At the HSE06 hybrid DFT level, Sr2AuBi in Fm-3m shows an ε_inf of 22.5, a refraction index of 4.74, a birefringence magnitude of 0.000, a sub-gap reflectivity R of 0.424 and a clamped-ion polarisability of 25.9 Å³ per formula unit. At the HSE06 hybrid DFT level, CuCrTeO6 in P42nm shows an ε_inf of 7.26, a refraction index of 2.69, a birefringence magnitude of 0.226, a sub-gap reflectivity R of 0.210 and a clamped-ion polarisability of 15.0 Å³ per formula unit. According to r2SCAN meta-GGA, Ca2BeSi2O7 in P-421m has an ε_inf of 2.85, an ionic permittivity of 5.42, a refraction index of 1.69, a birefringence magnitude of 0.013, a sub-gap reflectivity R of 0.066 and a clamped-ion polarisability of 12.5 Å³ per formula unit. In experiments on Ca2BeSi2O7 (P-421m), the refractive index is 1.664 (gugiaite, at 589 nm, single value). According to r2SCAN meta-GGA, La3AgSiS7 in P63 has an ε_inf of 6.49, an ionic permittivity of 8.67, a refraction index of 2.55, a birefringence magnitude of 0.012, a sub-gap reflectivity R of 0.190 and a clamped-ion polarisability of 42.8 Å³ per formula unit. At the HSE06 hybrid DFT level, CuBe2GaS4 in I-42m shows an ε_inf of 5.58, a refraction index of 2.36, a birefringence magnitude of 0.019, a sub-gap reflectivity R of 0.164 and a clamped-ion polarisability of 19.0 Å³ per formula unit. At the HSE06 hybrid DFT level, ZnSn(SO4)2 in R-3 shows an ε_inf of 3.34, a refraction index of 1.83, a birefringence magnitude of 0.065, a sub-gap reflectivity R of 0.086 and a clamped-ion polarisability of 14.8 Å³ per formula unit. According to r²SCAN+U and HSE06, CaFeSn(PO4)3 in R3c has an ε_inf of 2.83, an ionic permittivity of 5.38, a refraction index of 1.68, a birefringence magnitude of 0.010, a sub-gap reflectivity R of 0.065 and a clamped-ion polarisability of 21.4 Å³ per formula unit. According to HSE06 hybrid DFT, BaMg3TiN4 in Cm has an ε_inf of 5.55, a refraction index of 2.36, a birefringence magnitude of 0.067, a sub-gap reflectivity R of 0.163 and a clamped-ion polarisability of 18.0 Å³ per formula unit. At the r2SCAN meta-GGA level, Sr6CaSn(BO3)6 in R-3 shows an ε_inf of 3.01, an ionic permittivity of 7.70, a refraction index of 1.73, a birefringence magnitude of 0.009, a sub-gap reflectivity R of 0.072 and a clamped-ion polarisability of 38.5 Å³ per formula unit. According to r2SCAN meta-GGA, YS2 in C2/m has an ε_inf of 6.21, an ionic permittivity of 4.98, a refraction index of 2.49, a birefringence magnitude of 0.379, a sub-gap reflectivity R of 0.183 and a clamped-ion polarisability of 10.4 Å³ per formula unit. According to HSE06 hybrid DFT, Ba2P2TeO9 in P-1 has an ε_inf of 3.00, a refraction index of 1.73, a birefringence magnitude of 0.111, a sub-gap reflectivity R of 0.072 and a clamped-ion polarisability of 20.6 Å³ per formula unit. At the r²SCAN and r²SCAN+rVV10 level, Sr3BiN in Pm-3m shows an ε_inf of 9.27, an ionic permittivity of 18.7, a refraction index of 3.05, a birefringence magnitude of 0.000, a sub-gap reflectivity R of 0.256 and a clamped-ion polarisability of 24.6 Å³ per formula unit. At the r2SCAN meta-GGA level, Ca4O(PO4)2 in P21 shows an ε_inf of 2.82, an ionic permittivity of 7.63, a refraction index of 1.68, a birefringence magnitude of 0.009, a sub-gap reflectivity R of 0.064 and a clamped-ion polarisability of 17.8 Å³ per formula unit. In experiments on it, the refractive index is 1.651 (at 589 nm, middle principal value). According to r²SCAN+rVV10 and HSE06, CrGeSe3 in R-3 has an ε_inf of 8.86, an ionic permittivity of 1.90, a refraction index of 2.98, a birefringence magnitude of 0.798, a sub-gap reflectivity R of 0.247 and a clamped-ion polarisability of 19.4 Å³ per formula unit. At the r2SCAN meta-GGA level, SrInAsO in P63mc shows an ε_inf of 6.94, an ionic permittivity of 6.03, a refraction index of 2.63, a birefringence magnitude of 0.570, a sub-gap reflectivity R of 0.202 and a clamped-ion polarisability of 14.7 Å³ per formula unit. According to r2SCAN meta-GGA, Ba2V4Te3O18 in C2/c has an ε_inf of 4.00, an ionic permittivity of 9.83, a refraction index of 2.00, a birefringence magnitude of 0.146, a sub-gap reflectivity R of 0.111 and a clamped-ion polarisability of 49.3 Å³ per formula unit.